Compound  Case  Method  Remark  Result
C5Si3  atomically thin sheet  DFT (PBEsol)  -  mean in-plane Young's modulus of the sheet 182.4 N/m
C  atomically thin sheet  CHGNet 0.3.0 (machine-learned potential)  -  mean in-plane Young's modulus of the sheet 225.1 N/m
ZnAl2P2I2  sheet  PET-MAD-S 1.6 (machine-learned potential)  -  mean in-plane Young's modulus of the sheet 29.80 N/m
C2GeSi  atomically thin sheet  DFT (PBE)  -  mean in-plane Young's modulus of the sheet 150.7 N/m
Al4TeSeS2  sheet  DFT (PBEsol)  -  mean in-plane Young's modulus of the sheet 70.05 N/m
Cl3Cr  atomically thin sheet  DFT (PBEsol)  -  mean in-plane Young's modulus of the sheet 35.73 N/m; largest spin moment on one atom 2.697 μB
Al4Ga2Se3S3  sheet  PET-OMat-S (machine-learned potential)  -  mean in-plane Young's modulus of the sheet 68.79 N/m
GaInSTe  atomically thin sheet  PET-OMAD-S (machine-learned potential)  -  mean in-plane Young's modulus of the sheet 35.51 N/m
Al2H2O3S  atomically thin sheet  r2SCAN+D3(BJ)-ATM  -  mean in-plane Young's modulus of the sheet 174.5 N/m
Hf2SeTe3  atomically thin sheet  DFT (PBE)  doubtful: differences from other cells or methods may come from unequal k-meshes, smearings or other settings  mean in-plane Young's modulus of the sheet 49.08 N/m
Ga6S2Se3Te  atomically thin sheet  DFT (PBEsol)  -  mean in-plane Young's modulus of the sheet 72.50 N/m
HfSe2  atomically thin sheet  DFT (PBE)  -  mean in-plane Young's modulus of the sheet 66.39 N/m
GaSe  atomically thin sheet  SevenNet-l3i5 (machine-learned potential)  -  mean in-plane Young's modulus of the sheet 47.49 N/m
GaIn3SSeTe2  atomically thin sheet  PET-OMAD-S (machine-learned potential)  -  mean in-plane Young's modulus of the sheet 45.23 N/m; energy of mixing from In4Te2SeS and Ga4Te2SeS as such sheets 4.658 meV/atom
BrGe2IP2Sn2  atomically thin sheet  MACE-MPA-0 (machine-learned potential)  doubtful: it relaxed to a cell whose proportions differ from the given one's by over 8%  mean in-plane Young's modulus of the sheet 27.98 N/m; energy of mixing from SnGePI and SnGePBr as such sheets 0.836 meV/atom
Ga3In3S3SeTe2  atomically thin sheet  PET-OMAD-S (machine-learned potential)  -  mean in-plane Young's modulus of the sheet 54.23 N/m
ZrTiS6  sheet  PET-OMat-S (machine-learned potential)  -  mean in-plane Young's modulus of the sheet 81.18 N/m; energy of mixing from TiS3 and ZrS3 as such sheets 18.25 meV/atom
SeTe5W3  atomically thin sheet  PET-OMAD-S+D3(BJ) (machine-learned potential)  -  mean in-plane Young's modulus of the sheet 96.21 N/m
Ga4Te2SeS  sheet  DFT (PBE)  -  mean in-plane Young's modulus of the sheet 59.95 N/m
B4PN3  sheet  DFT (PBE)  -  mean in-plane Young's modulus of the sheet 209.6 N/m
PbBr2  sheet  r2SCAN meta-GGA  -  mean in-plane Young's modulus of the sheet 14.84 N/m
C4GeSn3  atomically thin sheet  PET-OMat-S (machine-learned potential)  -  mean in-plane Young's modulus of the sheet 103.3 N/m
CdO3P  atomically thin sheet  DFT (PBEsol)  -  mean in-plane Young's modulus of the sheet 68.30 N/m
CSi7  atomically thin sheet  GFN1-xTB (tight binding)  -  mean in-plane Young's modulus of the sheet 58.14 N/m
Cl2Mg  atomically thin sheet  PET-MAD-S 1.6 (machine-learned potential)  -  mean in-plane Young's modulus of the sheet 39.98 N/m
BN  atomically thin sheet  DFT-LDA  -  mean in-plane Young's modulus of the sheet 282.2 N/m
PtS2Se4Sn2Te2Zr  atomically thin sheet  SevenNet-0 (machine-learned potential)  -  mean in-plane Young's modulus of the sheet 26.24 N/m; energy of mixing from SnPtTeSSe2 and SnZrTeSSe2 as such sheets 9.080 meV/atom
MoSe4W  atomically thin sheet  GFN1-xTB (tight binding)  -  mean in-plane Young's modulus of the sheet 90.13 N/m
AlGaSSe  atomically thin sheet  DFT (PBE)  -  mean in-plane Young's modulus of the sheet 70.15 N/m
PbCl2  sheet  DFT (PBEsol)  -  mean in-plane Young's modulus of the sheet 15.81 N/m
GaInSeTe  atomically thin sheet  DFT (PBEsol)  -  mean in-plane Young's modulus of the sheet 52.68 N/m; energy of mixing from InGaSe2 and InGaTe2 as such sheets 9.556 meV/atom
Hf2S3Se  atomically thin sheet  PET-OMat-S (machine-learned potential)  -  mean in-plane Young's modulus of the sheet 70.55 N/m